Simulation summary

Compound & Space group & System & Method & Result & experimental value \\
\hline
ordered AuGa$_{1.5}$Al$_{0.5}$ & C222$_1$, No. 20 & (2 1 0) face & r2SCAN & work function Φ 4.59 eV & - \\
PbNi$_2$Gd$_3$ & Pmmn, No. 59 & - & r2SCAN & cell volume per atom 24.9 A^3/atom & - \\
AlCo$_2$W$_3$ & Fd$\bar{3}$m, No. 227 & - & r2SCAN & magnetization M 0.63 Bohr magnetons per atom & - \\
Be$_3$Li$_4$O$_5$ & Imm2, No. 44 & - & G0W0 with the Bethe-Salpeter equation (from r²SCAN) & calculated optical energy gap from BSE on top of G0W0 8.45 eV; G0W0-BSE energy of the first direct exciton 8.48 eV; calculated exciton binding energy E$_b$ accounted for in the optical band gap 0.84 eV & - \\
NbWS5 & Pm & - & r²SCAN+rVV10 & density ρ 5.19 g/cm³; formation energy ΔE$_{cp}$ relative to the most competing phases 29 meV per atom; cohesive energy per atom 5.28 eV per atom; Fermi-level density of states 0.06 per eV per atom & - \\
TaRuAgO$_5$ & P2$_1$/c, No. 14 & - & r2SCAN & magnetization M 0.00 Bohr magnetons per atom & - \\
rocksalt NiO & - & - & r²SCAN+rVV10 & density ρ 6.93 g/cm³; cohesive energy per atom 5.08 eV per atom & density 6.7 g/cm³ (approximate), cohesive energy 4.8 eV per atom \\
CuSrS$_2$O$_6$ & P2$_1$/m, No. 11 & - & r2SCAN & density ρ 3.33 g/cm³; cohesive energy per atom 4.55 eV per atom & - \\